DFT results

(OH + H)/Si(100)-(2×1) (one pair per dimer, all OH on one side of the row), F atom (in CHF2; bonded to C; one of 2 alike) of reacted CF2 (turned into CHF2 (with H from the slab, on O)), coverage = 0.85/nm2 by PBEsol ΔSCF on r2SCAN+rVV10 geometries (remark: other products may be lower) => binding energy E<sub>b</sub> of the fluorine 1s level with respect to the vacuum level of the surface without adsorbates (calibrated to one measured line) 691.35 eV
clean m-HfO<sub>2</sub>(-111), F atom (bonded to C, and to Hf of the surface; one of 2 alike) of intact adsorbed octafluorocyclobutane, coverage = 0.76/nm2 by PBEsol ΔSCF on r2SCAN+rVV10 geometries (remark: its lab check passed, but had no case like this) => binding energy E<sub>b</sub> of the fluorine 1s level with respect to the vacuum level of the surface without adsorbates (calibrated to one measured line) 694.09 eV